{"formula": "In2CuNi2", "sg": "P3m1", "xc": "SevenNet-0 (machine-learned potential)", "enthalpy of formation [eV/atom]": -0.09}
{"formula": "Sn4Au2PdCo", "sg": "C2/m", "xc": "PBEsol", "enthalpy of formation [eV/atom]": -0.28}
{"formula": "SnCa2S4", "sg": "Pbam", "xc": "LDA", "remark": "doubtful: it includes the strain energy of another functional's geometry", "enthalpy of formation [eV/atom]": -1.64}
{"formula": "Sn4CdSe5", "sg": "I4/m", "xc": "HSE06", "enthalpy of formation [eV/atom]": -0.43}
{"formula": "Ta3NbAu8", "sg": "Immm", "xc": "HSE06", "enthalpy of formation [eV/atom]": -0.07}
{"formula": "CoFe2Mn2", "sg": "R3m", "xc": "PBEsol", "enthalpy of formation [eV/atom]": 0.04}
{"formula": "AuCuRb2I4Br2", "sg": "Fmmm", "xc": "TPSS", "remark": "doubtful: it includes the strain energy of another functional's geometry", "enthalpy of formation [eV/atom]": -0.79}
{"formula": "TeSe3O8", "sg": "Pm", "xc": "MACE-MPA-0+D3(BJ) (machine-learned potential)", "enthalpy of formation [eV/atom]": -0.99}
{"formula": "Hf4Ta2NbC7", "sg": "C2/m", "xc": "SCAN", "remark": "doubtful: it includes the strain energy of another functional's geometry", "enthalpy of formation [eV/atom]": -0.95}
{"formula": "Al5GaCo6", "sg": "Cmmm", "xc": "r2SCAN", "enthalpy of formation [eV/atom]": -0.48}
{"formula": "MgSr5", "sg": "P-62m", "xc": "r2SCAN", "enthalpy of formation [eV/atom]": 0.05}
{"formula": "Ni3PtFeMn", "sg": "P4mm", "xc": "SOGGA", "remark": "doubtful: it includes the strain energy of another functional's geometry", "enthalpy of formation [eV/atom]": 0.00}